Simulation summary

formula  symmetry  case  theory  remark  specific surface energy [J m-2]
tetragonal nickel monotelluride  I4/m, #87  (100) surface, 9.0 Å thick film  DFT (PBEsol)  -  0.73
Pd6Au5Ag  P2/m  (001) surface, 6.9 Å film  EAM (force field)  -  1.26
tetragonal Ba3ZnN2O  P4/mmm, #123  (110) surface, 14.4 Å thick film  DFT (LDA)  doubtful: it includes the strain energy of another functional's geometry  0.56
tetragonal manganese disilicide  I4/mmm, #139  (001) surface, 14.6 Å thick film  DFT (PBEsol)  -  2.26
monoclinic AgCdInSe3 (silver cadmium indium selenide)  Cm, #8  (010) surface, 4.3 Å thick film  PBEsol+D3(BJ)  doubtful: it includes the strain energy of another functional's geometry  0.54
tetragonal intermetallic Ta5Mo4Ni  P4/mmm, #123  (101) surface, 9.4 Å thick film  MACE-MPA-0 (machine-learned potential)  -  3.07
monoclinic CdGa2SnO6 (cadmium gallium tin oxide)  C2/c, #15  (001) surface, 8.3 Å thick film  hybrid DFT (HSE06)  -  1.10
cubic WMn2Si (tungsten manganese silicide)  Fm-3m, #225  (110) surface, 10.1 Å thick film  vdW-DF2  doubtful: it includes the strain energy of another functional's geometry  2.00
tetragonal Ti2PtSi2 (titanium platinum silicide)  P4/mbm, #127  (100) surface, 12.4 Å thick film  DFT (PBEsol)  -  2.27
cubic intermetallic V2MoCr  Fm-3m, #225  (110) surface, 8.4 Å thick film  MACE-MPA-0 (machine-learned potential)  -  2.57
InAl3AsSb3  Cm  (010) surface, 6.5 Å film  optPBE-vdW  doubtful: it includes the strain energy of another functional's geometry  0.61
hexagonal NaGeP  P63mc, #186  (11-20) surface, 10.9 Å thick film  DFT (PBEsol)  -  0.74